First-principles data

CrIn2O4 (Fd-3m) by MACE-MPA-0 (machine-learned potential) (remark: not the ground state) → G_VRH 33.58 GPa, modulus of elasticity (Hill average) 91.57 GPa
ordered Ta0.625Nb0.375C (No. 166) by MACE-MPA-0 (machine-learned potential) → bulk modulus K 365 GPa
VPt2Si3 (No. 26) by PET-OMat-S (machine-learned potential) → E_form -0.59 eV per atom
wurtzite AlP (No. 186) by DFT (LDA) (remark: without LO-TO splitting) → highest Γ-point phonon frequency 438 cm-1